Relaxed structures from a DFT study of the reaction O-H* + MgCp2 → O-Mg(C5H5)* + CpH (first ligand exchange) on hydroxylated monoclinic ZrO2(-111), with 2.3 terminal OH, 2.3 bridging OH and 2.3 H2O per nm²

They can include metastable forms and reference structures, such as a clean host or a free molecule. Learned potentials proposed many of the starting structures, and made any amorphous part.

A slab (C5H28MgO84Zr36), relaxed in r2SCAN+rVV10 with the first 54 atoms held:
154
Lattice="11.9703 0 0 -4.9808 11.1149 0 0 0 30" pbc="T T F"
H 5.86 0.413 6.001
H 0.212 4.119 6
H 6.529 7.819 6
H 2.756 1.686 6.136
H 9.077 5.382 6.142
H 3.428 9.094 6.138
O 3.111 2.58 6.241
H 2.304 3.185 6.204
O -2.541 6.278 6.242
H 8.622 6.88 6.203
O 3.781 9.988 6.242
H 2.974 10.592 6.203
O 6.649 0.411 6.551
O 0.999 4.117 6.552
O 7.317 7.815 6.551
H 7.423 2.475 6.791
H 1.771 6.178 6.793
H -3.879 9.885 6.791
O 7.936 3.178 7.227
O 2.284 6.882 7.227
O -3.366 10.587 7.227
O 10.723 0.509 7.805
O 5.073 4.215 7.805
O -0.578 7.92 7.805
O 4.259 0.51 7.94
O -1.391 4.214 7.941
O 4.928 7.92 7.941
Zr 9.599 2.321 8.351
Zr 3.822 2.596 8.441
Zr 3.948 6.026 8.35
Zr -1.828 6.301 8.441
Zr -1.702 9.731 8.35
Zr 4.492 10.006 8.441
O 8.315 0.715 8.514
O 2.665 4.42 8.515
O -2.986 8.125 8.513
Zr 6.312 0.16 8.611
O 1.773 2 8.566
Zr 0.662 3.865 8.612
O 8.094 5.705 8.568
Zr 6.982 7.569 8.611
O 2.442 9.41 8.565
Zr 0.514 0.441 8.912
Zr 6.833 4.146 8.912
Zr 1.183 7.851 8.912
O 5.869 2.146 9.228
O 0.219 5.851 9.228
O 6.539 9.556 9.228
O -0.573 2.288 9.497
O 5.747 5.994 9.497
O 0.096 9.698 9.497
O 8.567 3.174 9.825
O 2.917 6.88 9.825
O -2.733 10.584 9.825
O 3.775 2.903 10.493
O -1.876 6.613 10.494
O 4.452 10.322 10.488
O 6.679 0.198 10.883
O 1.029 3.909 10.88
O 7.349 7.622 10.87
O 6.539 4.04 11.049
O 0.892 7.743 11.049
O 0.22 0.336 11.05
Zr 5.513 2.04 11.391
Zr -0.131 5.756 11.4
Zr 6.192 9.448 11.397
O 4.248 0.453 11.637
O -1.406 4.17 11.628
O 4.908 7.867 11.598
Zr -0.257 2.348 11.659
Zr 6.07 6.06 11.656
Zr 0.408 9.751 11.665
Zr 8.589 3.596 11.846
Zr -2.713 10.971 11.844
O 9.738 1.738 11.877
O 4.1 5.432 11.875
Zr 2.949 7.256 11.854
O -1.564 9.151 11.856
Zr 8.48 0.14 12.061
Zr 2.819 3.853 12.081
Zr -2.84 7.557 12.089
O 1.792 1.868 12.447
O 8.092 5.588 12.441
O 2.458 9.258 12.449
O 7.308 2.008 12.614
O 1.665 5.704 12.621
O -3.99 9.414 12.617
O 4.558 2.948 12.991
O -1.09 6.709 12.982
O 5.209 10.342 12.991
O -0.234 2.76 13.669
O 6.093 6.546 13.655
O 0.436 10.128 13.701
O 8.901 3.641 13.98
O 3.297 7.309 14.034
O -2.358 11.04 14.002
O 8.115 0.063 14.219
O 2.494 3.762 14.246
O -3.186 7.485 14.261
Zr 1.497 1.772 14.588
Zr 2.194 9.152 14.582
O 0.202 0.245 14.723
Zr 7.755 5.53 14.663
Zr 7.675 2.049 14.759
O 6.542 3.857 14.887
O 0.017 5.184 14.924
Zr 2.03 5.732 14.883
O 0.94 7.589 14.946
Zr -3.594 9.493 14.868
O 5.706 1.438 15.046
Zr 4.525 3.261 15.034
Zr -1.137 7.004 15.026
Zr 5.189 10.768 15.026
Zr -1.285 3.622 15.129
O 6.402 8.956 15.141
Zr 5.125 7.366 15.202
Zr -0.601 10.966 15.185
O -1.542 9.057 15.523
O 9.651 1.726 15.551
O 3.274 1.689 15.708
O -2.388 5.401 15.691
O 4.08 5.373 15.658
O 3.94 9.174 15.679
O 6.602 6.259 16.172
O 0.363 2.728 16.259
O 1.067 10.064 16.3
H 0.869 3.451 16.684
H 1.61 10.691 16.793
O 1.597 5.331 16.907
O -3.639 10.134 16.854
O 7.35 1.969 17.026
H 11.085 0.844 17.237
H 6.511 2.512 17.244
O 5.206 3.352 17.24
O -0.432 6.979 17.236
H 6.902 10.614 17.2
O 5.958 11.004 17.177
H 0.341 6.33 17.255
H -0.029 7.853 17.337
Mg 5.282 5.344 17.364
H 2.359 5.399 17.496
H -3.057 9.697 17.481
H 8.07 2.197 17.621
H 4.571 2.922 17.821
H 2.941 7.594 17.924
H 5.433 8.561 17.912
C 3.797 7.13 18.397
C 5.115 7.639 18.381
C 3.788 5.949 19.182
C 5.923 6.787 19.172
H 6.981 6.91 19.354
H 2.92 5.366 19.462
C 5.107 5.749 19.671
H 5.419 4.959 20.342

A slab (C5H28MgO84Zr36), relaxed in r2SCAN+rVV10 with the first 54 atoms held:
154
Lattice="11.9703 0 0 -4.9808 11.1149 0 0 0 30" pbc="T T F"
H 5.86 0.413 6.001
H 0.212 4.119 6
H 6.529 7.819 6
H 2.756 1.686 6.136
H 9.077 5.382 6.142
H 3.428 9.094 6.138
O 3.111 2.58 6.241
H 2.304 3.185 6.204
O -2.541 6.278 6.242
H 8.622 6.88 6.203
O 3.781 9.988 6.242
H 2.974 10.592 6.203
O 6.649 0.411 6.551
O 0.999 4.117 6.552
O 7.317 7.815 6.551
H 7.423 2.475 6.791
H 1.771 6.178 6.792
H -3.879 9.885 6.791
O 7.936 3.178 7.227
O 2.284 6.882 7.227
O -3.366 10.587 7.227
O 10.723 0.509 7.805
O 5.073 4.215 7.805
O -0.578 7.92 7.805
O 4.259 0.51 7.94
O -1.391 4.214 7.941
O 4.928 7.92 7.941
Zr 9.599 2.321 8.351
Zr 3.822 2.596 8.441
Zr 3.948 6.026 8.35
Zr -1.828 6.301 8.441
Zr -1.702 9.731 8.35
Zr 4.492 10.006 8.441
O 8.315 0.715 8.514
O 2.665 4.42 8.515
O -2.986 8.125 8.513
Zr 6.312 0.16 8.612
O 1.773 2 8.566
Zr 0.662 3.864 8.612
O 8.094 5.704 8.568
Zr 6.982 7.569 8.612
O 2.442 9.41 8.565
Zr 0.514 0.441 8.912
Zr 6.834 4.146 8.912
Zr 1.183 7.85 8.912
O 5.869 2.146 9.228
O 0.219 5.851 9.228
O 6.539 9.556 9.228
O -0.573 2.288 9.497
O 5.747 5.994 9.497
O 0.096 9.698 9.497
O 8.567 3.174 9.825
O 2.917 6.88 9.825
O -2.733 10.584 9.825
O 3.776 2.913 10.492
O -1.866 6.62 10.497
O 4.445 10.318 10.487
O 6.678 0.201 10.874
O 1.028 3.921 10.878
O 7.351 7.605 10.881
O 0.218 0.341 11.047
O 6.541 4.043 11.049
O 0.893 7.74 11.055
Zr 5.516 2.046 11.396
Zr -0.134 5.751 11.413
Zr 6.187 9.452 11.394
O 4.247 0.46 11.628
O -1.413 4.157 11.597
O 4.912 7.867 11.634
Zr -0.261 2.363 11.663
Zr 6.066 6.056 11.656
Zr 0.418 9.756 11.658
Zr 8.592 3.56 11.847
Zr -2.712 10.975 11.833
O 9.75 1.736 11.882
O 4.084 5.447 11.852
Zr 2.936 7.262 11.851
O -1.55 9.14 11.87
Zr 8.468 0.148 12.074
Zr 2.816 3.866 12.077
Zr -2.815 7.549 12.084
O 1.779 1.882 12.415
O 8.111 5.564 12.443
O 2.464 9.269 12.445
O 7.31 2.002 12.607
O -3.982 9.41 12.589
O 1.651 5.7 12.654
O 4.553 2.992 12.984
O -1.088 6.617 13.025
O 5.214 10.379 12.973
O -0.203 2.863 13.698
O 6.085 6.444 13.679
O 0.453 10.159 13.673
O 8.937 3.615 14.006
O 3.274 7.328 14.013
O -2.37 11.066 13.964
O 8.123 0.056 14.237
O -3.189 7.482 14.238
O 2.47 3.773 14.261
Zr 1.53 1.762 14.546
Zr 7.839 5.474 14.575
Zr 2.17 9.171 14.589
O 0.229 0.196 14.762
Zr -3.631 9.472 14.819
Zr 7.683 2.042 14.857
O 6.578 3.913 14.907
Zr 2.063 5.747 14.906
O 0.904 7.596 14.86
O 5.682 1.497 14.961
Zr 4.535 3.315 15.024
O 6.341 8.899 14.971
Zr 5.187 10.722 15.012
Zr -1.152 7.097 15.1
Zr -0.592 11.026 15.14
Zr -1.273 3.566 15.229
Zr 5.067 7.312 15.159
O 9.728 1.691 15.534
O 0.096 5.179 15.472
O 4.104 5.387 15.522
O -1.581 9.159 15.457
O -2.38 5.414 15.644
O 3.271 1.702 15.686
O 3.936 9.117 15.691
O 0.406 2.469 16.222
O 6.734 6.444 16.271
O 1.06 10.145 16.26
H 7.254 7.15 16.695
H 1.58 10.832 16.711
O 7.343 1.801 16.922
H 0.862 2.93 16.934
O -3.919 9.25 16.889
O 2 5.835 17.051
H 11.343 0.613 17.19
O 5.24 3.335 17.232
O -0.734 7.25 17.18
H 6.765 10.215 17.243
O 5.977 10.837 17.176
H 6.043 2.722 17.27
H 5.608 4.224 17.333
H -0.316 8.101 17.339
H -3.119 9.192 17.419
H 8.108 1.793 17.506
H 2.844 5.682 17.478
Mg 0.135 5.564 17.595
H 10.238 2.895 17.733
C -1.258 3.684 18.311
H 9.111 5.217 18.512
C -1.898 4.838 18.826
H 0.71 2.746 18.875
C 0.02 3.576 18.945
C -1.027 5.449 19.742
C 0.156 4.673 19.82
H -1.211 6.377 20.263
H 1.008 4.87 20.455

A slab (C5H28MgO84Zr36), relaxed in r2SCAN+rVV10 with the first 54 atoms held:
154
Lattice="11.9703 0 0 -4.9808 11.1149 0 0 0 30" pbc="T T F"
H 5.86 0.413 6.001
H 0.212 4.119 6
H 6.529 7.819 6
H 2.756 1.686 6.136
H 9.077 5.382 6.142
H 3.428 9.094 6.138
O 3.111 2.58 6.241
H 2.304 3.185 6.204
O -2.541 6.278 6.242
H 8.622 6.88 6.203
O 3.781 9.988 6.242
H 2.974 10.592 6.203
O 6.649 0.411 6.551
O 0.999 4.117 6.552
O 7.317 7.815 6.551
H 7.423 2.475 6.791
H 1.771 6.178 6.793
H -3.879 9.885 6.791
O 7.936 3.178 7.227
O 2.284 6.882 7.227
O -3.366 10.587 7.227
O 10.723 0.509 7.805
O 5.073 4.215 7.805
O -0.578 7.92 7.805
O 4.259 0.51 7.94
O -1.391 4.214 7.941
O 4.928 7.92 7.941
Zr 9.599 2.321 8.351
Zr 3.822 2.596 8.441
Zr 3.948 6.026 8.35
Zr -1.828 6.301 8.441
Zr -1.702 9.731 8.35
Zr 4.492 10.006 8.441
O 8.315 0.715 8.514
O 2.665 4.42 8.515
O -2.986 8.125 8.513
Zr 6.312 0.16 8.611
O 1.773 2 8.566
Zr 0.662 3.865 8.612
O 8.094 5.705 8.568
Zr 6.982 7.569 8.611
O 2.442 9.41 8.565
Zr 0.514 0.441 8.912
Zr 6.833 4.146 8.912
Zr 1.183 7.851 8.912
O 5.869 2.146 9.228
O 0.219 5.851 9.228
O 6.539 9.556 9.228
O -0.573 2.288 9.497
O 5.747 5.994 9.497
O 0.096 9.698 9.497
O 8.567 3.174 9.825
O 2.917 6.88 9.825
O -2.733 10.584 9.825
O 3.784 2.915 10.497
O -1.874 6.616 10.487
O 4.446 10.324 10.492
O 6.679 0.217 10.878
O 1.032 3.9 10.88
O 7.348 7.611 10.875
O 0.221 0.338 11.049
O 0.886 7.751 11.048
O 6.543 4.036 11.055
Zr 5.516 2.047 11.413
Zr -0.132 5.748 11.395
Zr 6.187 9.456 11.396
O 4.238 0.453 11.596
O -1.408 4.163 11.632
O 4.917 7.87 11.627
Zr -0.254 2.352 11.657
Zr 6.069 6.052 11.658
Zr 0.409 9.773 11.663
Zr 2.939 7.271 11.833
Zr -2.708 10.971 11.847
O 9.735 1.743 11.855
Zr 8.587 3.557 11.851
O 4.101 5.436 11.872
O -1.55 9.147 11.885
Zr 8.466 0.161 12.077
Zr 2.836 3.844 12.085
Zr -2.832 7.558 12.074
O 1.792 1.861 12.442
O 8.115 5.565 12.445
O 2.45 9.292 12.415
O 1.669 5.705 12.589
O -3.99 9.413 12.607
O 7.302 1.996 12.655
O 4.561 2.91 13.026
O -1.107 6.67 12.975
O 5.221 10.4 12.985
O -0.232 2.746 13.679
O 6.106 6.459 13.673
O 0.469 10.279 13.697
O 8.925 3.625 14.013
O 3.282 7.363 13.965
O -2.362 11.028 14.005
O 2.461 3.778 14.241
O -3.176 7.468 14.239
O 8.121 0.069 14.261
Zr 2.201 9.174 14.546
Zr 1.521 1.77 14.574
Zr 7.822 5.467 14.589
Zr 2.021 5.77 14.821
O 0.897 7.609 14.752
O 0.257 0.21 14.9
Zr 7.715 2.044 14.905
O 6.554 3.892 14.857
Zr -3.616 9.454 14.857
O 0.025 5.196 14.983
Zr -1.131 7.019 15.013
O 6.354 8.908 14.964
Zr 5.204 10.726 15.024
Zr 4.499 3.394 15.101
Zr 5.06 7.323 15.14
Zr -1.252 3.609 15.159
Zr -0.602 10.978 15.227
O 5.75 1.475 15.476
O 9.756 1.683 15.519
O 4.073 5.454 15.454
O -1.571 9.104 15.532
O 3.272 1.709 15.646
O -2.383 5.413 15.692
O 3.942 9.113 15.687
O 1.073 9.877 16.223
O 0.411 2.731 16.275
O 6.711 6.439 16.261
H 0.933 3.427 16.709
H 7.231 7.124 16.715
O 1.743 5.588 16.893
O -3.953 9.226 16.923
H 1.528 10.341 16.935
O 7.657 2.148 17.049
O 4.919 3.548 17.181
H 0.455 6.534 17.242
O -0.339 7.15 17.173
H 0.039 8.045 17.18
O 5.914 10.756 17.23
H 11.265 0.531 17.323
H 5.339 4.399 17.34
H 6.718 10.143 17.27
H 2.542 5.53 17.426
H 8.501 1.988 17.475
H -3.186 9.216 17.504
Mg 5.794 1.865 17.595
H -1.053 10.31 17.75
C -0.574 11.098 18.326
H 2.808 1.517 18.535
C 3.772 1.139 18.842
H 1.398 10.16 18.875
C 0.709 10.991 18.948
C 4.651 1.752 19.749
C 5.834 0.975 19.819
H 4.471 2.679 20.273
H 6.692 1.174 20.446
